{"formula": "bare W(110) slab", "case": "surface W atom (bonded to 10 W, and to Cl and W of the adsorbate; 0.1 Å above the adsorbate-free surface's top heavy atom) beside reacted WOCl4 (split into ClOW (on W) and 3 × Cl (on W)), surface concentration Γ = 0.88 nm⁻²", "xc": "PBEsol ΔSCF on r2SCAN+rVV10 geometries", "remark": "its lab check passed, but had no case like this; other products may be lower", "core-level W 4f7/2 binding energy (from the Fermi level, calibrated to one measured line) [eV]": 31.43, "core-level W 4f7/2 binding-energy shift (relative to the substrate's own line) [eV]": 0.04}